Calculated properties

Calculations on tetragonal MnAgTl₂Cl₆ (I4/m, no. 87) with r²SCAN+U+rVV10 yield a field gradient Vzz (Tl) of -3.22 ×10²¹ V/m² and a field gradient's asymmetry (Tl) of 0.01.

Calculations on tetragonal Ga₃Cu₄MgSr₂ (P-4m2, no. 115) with DFT (r2SCAN) yield a field gradient Vzz (Sr) of 1.48 ×10²¹ V/m², a field gradient's asymmetry (Sr) of 0.16, a quadrupole coupling size (Sr) of 10.9 MHz, a highest NQR line (Sr) of 1.81 MHz, a field gradient Vzz (Mg) of 0.65 ×10²¹ V/m² and a field gradient's asymmetry (Mg) of 0.00.

With DFT (r2SCAN), we obtain for tetragonal Ti₂Sc₂SbAs (I4mm, no. 107) a field gradient Vzz (Ti) of -2.53 ×10²¹ V/m², a field gradient's asymmetry (Ti) of 0.14, a quadrupole coupling size (Ti) of 15.1 MHz, a highest NQR line (Ti) of 3.23 MHz, a field gradient Vzz (Sb) of 4.60 ×10²¹ V/m² and a field gradient's asymmetry (Sb) of 0.11.

With DFT (r2SCAN), we obtain for monoclinic Al₂Au₂Cu₃ (C2/m, no. 12) a field gradient Vzz (Al) of -1.02 ×10²¹ V/m², a field gradient's asymmetry (Al) of 0.82, a quadrupole coupling size (Al) of 3.61 MHz and a highest NQR line (Al) of 0.984 MHz.

Calculations on triclinic Na₂KP₃O₉ (P-1, no. 2) with DFT (r2SCAN) yield a field gradient Vzz (K) of 3.04 ×10²¹ V/m², a field gradient's asymmetry (K) of 0.46, a quadrupole coupling size (K) of 4.43 MHz and a highest NQR line (K) of 2.29 MHz.

With DFT (r2SCAN), we obtain for FePt6Ga (P4/mmm) a field gradient Vzz (Fe) of -0.80 ×10²¹ V/m², a field gradient's asymmetry (Fe) of 0.40, a field gradient Vzz (Ga) of 0.22 ×10²¹ V/m², a field gradient's asymmetry (Ga) of 0.39, a quadrupole coupling size (Ga) of 0.928 MHz and a highest NQR line (Ga) of 0.476 MHz.

Calculations on monoclinic Sc₂C₃N₆ (C2/m, no. 12) with DFT (r2SCAN) yield a field gradient Vzz (Sc) of -0.96 ×10²¹ V/m², a field gradient's asymmetry (Sc) of 0.25, a quadrupole coupling size (Sc) of 5.10 MHz and a highest NQR line (Sc) of 1.09 MHz.

Calculations on monoclinic KRb₃Sb₂O₅ (Cm, no. 8) with DFT (r2SCAN) yield a field gradient Vzz (K) of 6.20 ×10²¹ V/m², a field gradient's asymmetry (K) of 0.17, a quadrupole coupling size (K) of 9.04 MHz and a highest NQR line (K) of 4.54 MHz.